DFT results

| compound | space group | system | theory | interatomic distance of the most elongated Hf-N neighbor pair at 0% applied shear strain [Å] | interatomic distance of the most elongated Hf-N neighbor pair at 1.4% applied shear strain [Å] | interatomic distance of the most elongated Hf-N neighbor pair at 3.5% applied shear strain [Å] | interatomic distance of the most elongated Hf-N neighbor pair at 7% applied shear strain [Å] |
|---|---|---|---|---|---|---|---|
| HfN | Fm3̄m, #225 | in shear on (110) along [1-10], other stresses relaxed | r2SCAN meta-GGA | 2.261 | 2.278 | 2.304 | 2.352 |